Computed values

Crystal & Space group & Method & Remark & Energy relative to wurtzite [meV atom⁻¹] \\
\hline
15R-zinc(II) sulfide & - & DFT-r2SCAN & - & -1.67 \\
layered hexagonal AlN & P63/mmc & WC & - & 96.28 \\
BN (boron nitride) & P6$_3$/mmc & AM05 & - & 1672 \\
rock-salt aluminium phosphide & Fm$\bar{3}$m & DFT (LDA) & doubtful: it includes the strain energy of another functional's geometry & 211.8 \\
GaN (gallium(III) nitride) & P6$_3$/mmc & GFN1-xTB (tight binding) & - & 430.3 \\
zinc-blende cadmium(II) sulfide & - & DFT-PBEsol & doubtful: it includes the strain energy of another functional's geometry & 1.49 \\
rock-salt zinc(II) oxide & - & r2SCAN+D3(BJ) & doubtful: it includes the strain energy of another functional's geometry & 91.18 \\
InN & F-43m & DFT-PBEsol & - & 10.74 \\